First-principles data

r2SCAN+rVV10 predicts that the reaction SiH2(g) + H* → SiH3* (insertion in a surface bond) at a surface Si atom on 3C-SiC(001)-2×1:H (cell cross-section 1.52 nm² parallel to the surface) (remark: a structure isn't fully relaxed) has a zero-point energy correction to the adsorption energy before reaction of 0.11 eV and a zero-point vibrational energy (ZPVE) correction to the reaction energy of the product relative to the separated reactants of 0.14 eV.

r2SCAN+rVV10 gives Au5 adsorbed on single-layer 1T-SnS$_2$ (energetically best mounded or standing shape) a smallest Au-Au separation within the cluster of 2.62 Å, a d$_{min}$(S_surf) of 2.29 Å, a sum of the Bader charges of the cluster atoms of 0.23 e, a net Hirshfeld spin moment of the cluster of 0.0 Bohr magnetons and an adhesion energy of the cluster to the support, without cluster relaxation energy (positive = attractive) of 3.42 eV.